Compound; Symmetry; System; Method; Barrier for electrons from CdTe by HSE06 at the most stable face [eV]; Barrier for holes from CdTe by HSE06 at the most stable face [eV]; Limiting barrier from CdTe by HSE06 [eV]
WZ aluminum arsenide; -; (10-10) facet, against: CdTe; band alignment (HSE06, as a correction to r2SCAN+rVV10); 0.83; -0.01; -0.01
LiMg2(OH)2F3; P3m1; (0001) facet, against: CdTe; band alignment (HSE06, as a correction to r2SCAN+rVV10); 4.25; 0.10; 0.10
Ba7S3F8; R-3m; (0001) facet, against: CdTe; band alignment (HSE06, as a correction to r2SCAN+rVV10); 3.65; -0.74; -0.74
wurtzite BeTe; P63mc; (10-10) surface, against: CdTe; band alignment (HSE06, as a correction to r2SCAN+rVV10); 1.52; -0.18; -0.18